Calculated properties

Zr at the Cu(111)/β-Si3N4(0001) coincidence interface, most favorable segregation site, 1 solute per 0.50 nm², supercell with 9:1 surface cells, rotation angle 0°, in-plane strains in Si3N4 of -0.3% and -0.3% by r2SCAN (remark: an idealized interface, with no sites tried inside the Si3N4) → r_min(Zr–N) measured from the solute 2.16 Å, r_min(Zr–Cu) measured from the solute 2.61 Å, r_min(Zr–Si) measured from the solute 2.81 Å, net atomic charge of the Zr solute (Bader) 1.86 e, Hirshfeld spin moment of the Zr solute 0.00 Bohr magnetons, volume of the Voronoi polyhedron around the Zr solute 13.7 Å^3